crystal  system  theory  remark  ⁷¹Ga quadrupolar coupling constant C_Q [MHz]
amorphous-phase InGaZnO4  Ga atom (bonded to 5 O; 3.71 Å from the defect) at an O vacancy holding one H (charge -1; as H on metal; the missing O was bonded to 3 In and 1 Zn; nearest metals Zn at 1.6 Å, In at 2.0 Å, In at 2.3 Å, In at 2.5 Å and Ga at 3.6 Å)  HSE06 on r2SCAN geometries  such values missed their lab check; a learned potential made the glass; metals trap two of the electrons, and in HSE06 such forms are almost never as stable as charge +1  -12.3